Computed values

reaction CH₃CH* + O* → CH₂CH* + OH* on the Mo(111) surface by harmonic transition-state theory on optB88-vdW//rev-vdW-DF2 (remark: the same calculation in rev-vdW-DF2 missed its lab check on barriers) → log10(kf/s⁻¹) at 200 °C, per site at unit coverages 2.4, log10(kf/s⁻¹) at 300 °C, per site at unit coverages 4.1, log10(kf/s⁻¹) at 400 °C, per site at unit coverages 5.3, log10 of the backward rate constant in site⁻¹ s⁻¹ at 300 °C and unit coverages 6.6
reaction CCCHCHCHCC* + O* → CCCHCCHCC* + OH* on the Ru(101̄5) surface by harmonic transition-state theory on r2SCAN+rVV10//rev-vdW-DF2 (remark: the same calculation in rev-vdW-DF2 missed its lab check on barriers) → log10(kf/s⁻¹) at 200 °C, per site at unit coverages -0.6, log10(kf/s⁻¹) at 300 °C, per site at unit coverages 1.8, log10(kf/s⁻¹) at 400 °C, per site at unit coverages 3.6, log10 of the backward rate constant in site⁻¹ s⁻¹ at 300 °C and unit coverages 2.4